Q: What does r2SCAN give for La- and V-codoped o-HfO2 (Pca2₁), La at 6.25% and V at 6.25% of the cation sublattice (no applied stress, random alloy modelled by one Hf28La2V2O64 SQS, single-domain, axis convention: 1 the longest axis, 3 parallel to P on the fluorite-referenced branch) (remark: not checked against measurements)?
A: The elastic constant C44 is 73 GPa, the elastic constant C55 is 50 GPa and the elastic constant C66 is 70 GPa.